With MEAM (force field), we obtain for Y8Pd (P-62m) (-0.8% biaxial strain in the (0001) plane) an E_strained − E_unstrained of 1.030 meV per atom and an average in-plane stress (tensile positive) of -0.671 GPa.
Calculations on Pt7Al (Fm-3m) (uniaxial strain ε = +1% along [111]) with r2SCAN yield an E_strained − E_unstrained of 0.974 meV per atom and a tension-positive uniaxial stress of 2.125 GPa.
With r2SCAN, we obtain for ScNi2Si3 (I4/mmm) a lattice parameter a of 3.784 angstrom, a unit-cell parameter c of 23.55 angstrom, a ρ_calc of 4.856 g/cc and an average distance from each atom to its closest neighbor of 2.344 angstrom.
With rSCAN, we obtain for Ta2Ir5Co (Amm2) a density of states within about 0.2 eV of the Fermi energy of 0.447 states/eV per atom.
With PET-MAD-S 1.6 (machine-learned potential), we obtain for In4AlP2Sb3 (Imm2) a formation enthalpy of -0.27 eV/atom.
With AM05, we obtain for delta-Al3Ni2 (P-3m1) (+1.5% [1-100]/[0001] shear strain) a theoretical bandgap of 0.00 eV.
Calculations on C6H6N4O2 (P-1) (ε_biax = -2% in the (100) plane) with LDA yield a theoretical bandgap of 2.25 eV.
With WC, we obtain for GaBiO4 (Cmmm) an average volume per atom of 12.2 Å^3/atom.
Calculations on Cd3In2Al (Cmmm) (ε_biax = -1.2% in the (001) plane) with r2SCAN yield a density of states within about 0.2 eV of the Fermi energy of 0.357 states/eV per atom and an average in-plane stress (tensile positive) of -0.916 GPa.
Calculations on HgZn4As3 (R-3m) (same cell size and shape as NaZn4As3) with vdW-DF-C09 yield a density of states within about 0.2 eV of the Fermi energy of 0.270 states/eV per atom.
Calculations on Cr3Si-type Mo3Al (uniaxial ε_[111] = +2%, ε_⊥ = 0) with SG4 yield a theoretical bandgap of 0.00 eV. Experimentally, unstrained Mo3Al (A15, Pm-3n) has a band gap of 0 eV (a metal, no gap).
With PET-OMat-S (machine-learned potential), we obtain for Ru2Co5Ni (I4/mmm) a bulk modulus K of 147 GPa.
Calculations on Ta6CrMo5 (Immm) (ε_biax = -1.5% in the (010) plane) with HSE12 yield a theoretical bandgap of 0.00 eV.
Calculations on Hf2TaS5Te (P3m1) (-0.8% biaxial strain in the (0001) plane) with rMS-RPBEl yield a density of states within about 0.2 eV of the Fermi energy of 0.349 states/eV per atom.
With SevenNet-0 (machine-learned potential), we obtain for Zn4ScAlO7 (P63/mmc) a formation enthalpy of -2.17 eV/atom.
Calculations on NbPt2Ni (I4/mmm) with PET-OMat-S (machine-learned potential) yield a bulk modulus K of 232 GPa.
With PBEsol, we obtain for BaCo3Ni2 (P6/mmm) a density of states within about 0.2 eV of the Fermi energy of 1.422 states/eV per atom, a spin polarisation near the Fermi level of -83.55 %, a VRH shear modulus G of 33.26 GPa, a Young's modulus (Voigt–Reuss–Hill average) of 91.53 GPa, a C11 of 145.5 GPa and a C12 of 107.8 GPa.
Calculations on MgIrRuMnC (Pmmm) with PBEsol (remark: not the ground state) yield a density of states within about 0.2 eV of the Fermi energy of 0.695 states/eV per atom, a spin polarisation near the Fermi level of -12.57 %, a VRH shear modulus G of 121.0 GPa, a Young's modulus (Voigt–Reuss–Hill average) of 302.6 GPa, a highest spin moment of any atom of 2.155 Bohr magnetons and a Hill-averaged Poisson ratio of 0.250.
With r2SCAN+D3(BJ), we obtain for C26H16O2 (P21/c) a theoretical bandgap of 1.98 eV.
With CHGNet 0.3.0 (machine-learned potential), we obtain for vacancy-ordered double perovskite Cs2TeBr6 a VRH shear modulus G of 1.50 GPa, a Young's modulus (Voigt–Reuss–Hill average) of 4.22 GPa, a C11 of 9.20 GPa, a C12 of 6.51 GPa, a C44 of 1.62 GPa and a Hill-averaged Poisson ratio of 0.405.
With r2SCAN, we obtain for a 2D form of MoReS4 (+4.5% in-plane biaxial strain) a density of states within about 0.2 eV of the Fermi energy of 0.331 states/eV per atom, an E_strained − E_unstrained of 30.08 meV per atom and a mean normal membrane stress (tension positive) of 4.583 N/m.
Calculations on ZrSnPtS6 (P3m1) with r2SCAN+rVV10 yield an average volume per atom of 21.5 Å^3/atom.
Calculations on Au12Sn3Sb (Fmm2) with PBEsol yield an average volume per atom of 18.5 Å^3/atom.
With r2SCAN+rVV10, we obtain for Si9C7 (R3m) (at 0.5 GPa) an average volume per atom of 11.4 Å^3/atom.